Calculated properties

When Cu2MnGaSe4 [I-4] is calculated with r2SCAN, the magnetisation is 0.26 T and the spin polarisation at Fermi level is 100 %.

We ran r²SCAN+U on potassium plutonium iodide (KPu₂I₆) [#162] and found that its magnetisation is 0.29 T.

When silver cadmium chloride (Ag₄CdCl₈) [#148] is calculated with r²SCAN+rVV10, the magnetisation is 0.076 T and the spin polarisation at Fermi level is -100 %.

We ran r2SCAN on nickel vanadium telluride (Ni₃VTe₄) [#215] and found that its magnetisation is 0.15 T and its spin polarisation at Fermi level is -18 %.